DFT results

According to rev-vdW-DF2, a single platinum solute atom on a substitutional site 0.7 Å below the (111) surface of molybdenum (remark: this method missed its lab check on pure metals) has a substitution energy E_sub (Pt on the Mo site, elemental solid reference states) of -0.57 eV and a segregation energy E_seg with respect to the same type of site at a depth of 5.2 Å (negative if this site is favoured) of -1.06 eV.
At the RPBE on rescaled rev-vdW-DF2 geometries level, W in place of one Ru atom 4.2 Å below the Ru/Si-terminated CsCl-type RuSi(110) surface (remark: the same calculation in rev-vdW-DF2 missed its lab check on pure metals) shows a substitution energy E_sub (W on the Ru site, elemental solid reference states) of 1.79 eV.
According to BEEF-vdW on rescaled rev-vdW-DF2 geometries, W in place of one Cu atom 4.1 Å below the Cu(111) surface (remark: the same calculation in rev-vdW-DF2 missed its lab check on pure metals) has a substitution energy E_sub (W on the Cu site, elemental solid reference states) of 2.24 eV.
According to rev-vdW-DF2, substitutional Pt at a top-layer Si site of the Si-terminated C54-TiSi2(111) surface (unit cell with a < b < c) (remark: this method missed its lab check on pure metals; the clean surface is partly reconstructed; metastable, as the impurity lies lower away from the site) has a substitution energy E_sub (Pt on the Si site, elemental solid reference states) of 0.23 eV and a segregation energy E_seg with respect to the same type of site at a depth of 4.4 Å (negative if this site is favoured) of -0.09 eV.
At the rev-vdW-DF2 level, a single antimony solute atom on a substitutional site 1.2 Å below the (110) surface of rhodium (remark: this method missed its lab check on pure metals) shows an energy change on replacing one rhodium atom with antimony drawn from gaseous SbH3 less 3/2 H2, the removed atom going to solid rhodium of -2.53 eV and a segregation energy E_seg with respect to the same type of site at a depth of 5.2 Å (negative if this site is favoured) of -0.76 eV.
At the rev-vdW-DF2 level, Br in place of one Co atom 2.1 Å below the Al/Co-terminated CoAl(110) surface (Br relaxes off the site) (remark: this method missed its lab check on pure metals; metastable, as a structure with a displaced host atom lies over 1 eV lower) shows an E_sub (Br from HBr(g) − ½ H2(g), Co to FM bulk Co) of 3.94 eV and a segregation energy E_seg with respect to the same type of site at a depth of 4.1 Å (negative if this site is favoured) of -1.51 eV.
At the rev-vdW-DF2 level, substitutional P on one Al site 4.7 Å below the Al-terminated θ-CuAl2(001) surface (remark: this method missed its lab check on pure metals) shows an energy change on replacing one aluminum atom with phosphorus drawn from gaseous PH3 less 3/2 H2, the removed atom going to solid aluminum of 0.27 eV.
At the RPBE on rescaled rev-vdW-DF2 geometries level, substitutional B at the Ta site 1.2 Å below the Si-terminated TaSi2(10-12) surface (B displaced from the lattice site after relaxation) (remark: the same calculation in rev-vdW-DF2 missed its lab check on pure metals; metastable, as the impurity lies over 1 eV lower away from the site) shows an energy change on replacing one tantalum atom with boron drawn from gaseous BH3 less 3/2 H2, the removed atom going to solid tantalum of 2.58 eV.